Calculated properties

Formula, Space group, System, Method, Remark, Result
adsorbate-free Rh(111), -, "Co atom (in C5H5Co; bonded to 5 C, and to 3 Rh of the surface) of the adsorbed product of the step Co(C5H5)(CO)* → Co(C5H5)* + CO* (earlier: CoCp(CO)2 dissociates at its bond to CO), surface coverage 1.01 nm⁻²", PBEsol ΔSCF on r²SCAN+rVV10 geometries, not checked against measurements; may be in another magnetic state; the product may have lower forms; less sure for a transition metal in a compound, "core-level Co 2p3/2 binding-energy shift (relative to Co bonded to 7 C in gaseous CoCp(CO)2, after adding the adsorbate-free surface's work function) -2.79 eV"
N on O's site near the interface of amorphous HfO2 on amorphous InGa3Zn2O8, -, "0.1 Å into the amorphous InGa3Zn2O8 from interface 1, at a site bonded to 2 Hf + 1 In", HSE06, one site in one model; shallow levels aren't counted; includes a wider rearrangement of the stack; a more oxidized form may be more stable, stable charge with the Fermi level at the VBM of amorphous InGa3Zn2O8 5 e; stable charge with the Fermi level at the CBM of amorphous InGa3Zn2O8 3 e
H at the Mo(110)/β-Si₃N₄(0001) coincidence interface, -, "A = 1.05 nm² per solute, coincidence lattice of 15:2 surface meshes, azimuthal rotation 19.5°, Si₃N₄ strained by 3.6% and 1.5%", RPBE, "the same calculation in r2SCAN missed its lab check; an idealized interface, with no sites tried inside the Si3N4; the fracture surfaces are metastable; the parted face has a broken bond, near which the guest sits; includes a transfer of charge that parted faces wouldn't have", Rice-Wang change in the work of separation per solute atom (negative if embrittling) (solute on the Si3N4 fracture surface) -1.21 eV
manganese substituting for Sc at the Σ3 (112)[11̄0] symmetric tilt grain boundary in L1₂ Al₃Sc, -, GB solute coverage = 1.22 atoms nm⁻², PBEsol + Landauer transport, the same calculation in r2SCAN missed its lab check on pure metals' clean boundaries; what a magnetic solute adds depends strongly on the functional; may not be converged, specific resistance of one spin channel alone (spin up) 3.83 fΩ m²; specific resistance of one spin channel alone (spin down) 3.67 fΩ m²
bare Ni(111) substrate, -, "ordered monolayer of the amine C12H27N (R-NH2 → RNH2*, R = dodecyl), Γ = 4.81 molecules nm⁻², 1/cell", optB88-vdW on rev-vdW-DF2 geometries, not checked against measurements; noisy by about 0.05 eV, work function of the uncoated surface 5.39 eV
α-In₂Se₃-prototype monolayer AlGaSe₂Te (top to bottom Se-Ga-Te-Al-Se), -, "relaxed from polar initial positions, fourfold metal on the lower side, sixfold on the upper", PBEsol, "not checked against measurements; rough, as the gap is nearly or fully closed; the polar form is unstable; another form is lower than the polar one", thickness between its outer atomic planes 6.73 Å; height of the middle anion above the metals' mean 0.340 Å; out-of-plane 2D polarization (positive upward) -9.66 pC/m; electrostatic potential step (vacuum above minus below) -1.091 V
H_i in a-In-Sn-O (In:Sn = 5:1), -, "sample #3, 155 atoms", r²SCAN + transition-state theory, a learned potential made the glass; not checked against measurements, ratio of the proton's diffusivity to the deuteron's (at 100 °C) 2.3; ratio of the proton's diffusivity to the deuteron's (at 200 °C) 1.8; ratio of the proton's diffusivity to the deuteron's (at 300 °C) 1.6; ratio of the proton's diffusivity to the deuteron's (at 400 °C) 1.5
ZrSiO4, I41/amd, "vacancy of Si, net spin 2 μB at charge 0 and 1 μB at charge -1", DD-r²SCAN + one-dimensional multiphonon theory with HSE06 coupling, "the same atoms are lower as another defect; from an extrapolated curve; other routes probably dominate; such values missed their lab check badly, and real capture can be far faster", direct multiphonon capture cross-section at 300 K (hole capture at charge -1) 1.4e-18 cm²
amorphous 2:1:1 indium-gallium-zinc oxide, -, "O atom (bonded to 3 In; 2.93 Å from the defect) at an O vacancy with one H 2.6 Å away (charge -1; as H on metal; the missing O was bonded to 3 In; the metals nearest to the vacant site are In at 1.7 Å, In at 1.8 Å, In at 2.3 Å, In at 3.1 Å and Ga at 3.4 Å)", r2SCAN, "not checked against measurements; a learned potential made the glass; it may ionize in a larger cell; metals trap two of the electrons, and in HSE06 such forms are almost never as stable as charge +1; without the cell's charged background, about 0.2 eV higher per unit of positive charge; with the core hole its sign may differ", initial-state O 1s binding-energy shift (relative to its element's mean in the defect-free film) 0.25 eV; initial-state O 1s binding-energy shift (relative to the same atom without the defect) 0.17 eV
"2H-MoSe₂:Os (P63/mmc, [Os] = 6.7×10²⁰ cm⁻³, 4.17% of Mo sites)", -, "layered bulk, q = 0 dopants in a periodic supercell, cell fixed at the host r2SCAN+rVV10 lattice, dopant site mm2, spin-orbit coupling not included", TASK on r²SCAN+rVV10 geometries, "not checked against measurements; another form is close in energy, and other methods may prefer it", shift on doping of the lowest level into which the conduction band edge splits -0.187 eV; spectral weight of the lowest level into which the conduction band edge splits 16 %; shift on doping of the second-lowest level into which the conduction band edge splits -0.130 eV; spectral weight of the second-lowest level into which the conduction band edge splits 12 %; shift on doping of the third-lowest level into which the conduction band edge splits -0.009 eV; spectral weight of the third-lowest level into which the conduction band edge splits 46 %
theta-Al₂O₃, No. 12, "Mg_Al–Si_Al, charge 0, C1 symmetry, local vibrational mode: the only one, mainly a stretch of O-Si", r2SCAN, "its lab check passed, but had no case like this; may lie within the host's longitudinal optical band", harmonic wavenumber 999 cm-1; harmonic wavenumber (³⁰Si in place of ²⁸Si at the defect's Si) 987 cm-1; harmonic wavenumber (¹⁸O in place of ¹⁶O at an O 1.61 Å from the defect's Si) 973 cm-1
the aqueous cleavage of the Si-N bond of SiF3-NHSiH3 (a cluster model of silicon nitride) by water, -, "2 further explicit waters, in pure water, associative path", LC-ωPBE-D3(BJ)/SMD//B3LYP-D4, this method missed its lab check; the change with temperature is unreliable; ωB97M-V's Si-N barriers are far below those from measured etch rates, "log10 of the Eyring rate per bond in s⁻¹ (80 °C, in pure water) 4.9; log10 of the Eyring rate per bond in s⁻¹ (160 °C, in pure water) 4.9"
GaN, -, "B_Ga–Sc_Ga, lowest formation energy configuration for each q", HSE06, not checked against measurements, "relaxation volume (charge +1, Fermi level at the valence band top) -0.5 Å³; relaxation volume (charge +1, Fermi level at the conduction band bottom) 5.6 Å³; slope of the formation energy with tensile biaxial strain in the (001) plane (charge +1, Fermi level at the valence band top) -72 meV/%; slope of the formation energy with tensile strain under uniaxial stress along [100] (charge +1, Fermi level at the valence band top, minimum over orientations) -62 meV/%; slope of the formation energy with tensile strain under uniaxial stress along [100] (charge +1, Fermi level at the valence band top, maximum over orientations) 50 meV/%"
amorphous 1:3:6 indium-gallium-zinc oxide, -, "In atom (neighbours O at 2.12, 2.14, 2.18 and 2.20 Å; H at 1.84 Å; nearest metal Zn at 3.24 Å; 1.84 Å from the defect) at an O vacancy holding two H (charge 0; as two H on metals; the missing O was bonded to 3 In and 1 Zn; nearest metals Zn at 2.3 Å, In at 2.3 Å, In at 2.4 Å, In at 2.5 Å and In at 3.0 Å)", r2SCAN, not checked against measurements; a learned potential made the glass; with the core hole its sign may differ, initial-state In 1s binding-energy shift (relative to its element's mean in the defect-free film) 0.57 eV; initial-state In 1s binding-energy shift (relative to the same atom without the defect) 0.29 eV
first transition state in the aqueous oxidation of the Si-Si bond of SiF₃-SiH₂OH (a cluster model of silicon) by HO₂⁻, -, "3 further explicit waters, etchant at 1 mol/L, multistep oxidation; at this point: Si-O forms and 3 H transfers", ωB97M-V/SMD//B3LYP-D4, -, Si-Si Wiberg bond order (bond to the leaving group) 0.86; intrinsic atomic orbital charge on the central Si 1.58 e; intrinsic atomic orbital charge on the leaving Si 0.74 e; Si-O Wiberg bond order (forming bond) 0.43
"β-Si₃N₄(0001) (F: 6.0 nm⁻², NH: 6.0 nm⁻²)", -, "etch step (*N)SiF3 + COF2(g) → *N(COF) + SiF4(g) (COF2 breaking the last Si-N back bond; once the site has reacted with 2 HF), 1.50 nm² supercell", HSE06-D3(BJ)//r²SCAN+rVV10, one edge is a state of the slab's back, "lowest unoccupied level of the slab (after the step, with any gaseous product gone, relative to vacuum) -2.17 eV"